cubic Pd3In in No. 221, substitutional cadmium impurity at the palladium site, sublattice concentration 1/24 by r2SCAN meta-GGA -> density of states within about 0.4 eV of the Fermi level 0.581 states/eV per atom
SnPtSe4 in P-3m1, neutral Se-on-Pt antisite, 24-atom cell by rev-vdW-DF2 -> density of states within about 0.4 eV of the Fermi level 0.251 states/eV per atom
hexagonal MoAl5 in No. 182 by SG4 -> density of states within about 0.4 eV of the Fermi level 0.202 states/eV per atom
monoclinic Ta4NbMo2C7 in No. 8 by GAM -> density of states within about 0.4 eV of the Fermi level 0.411 states/eV per atom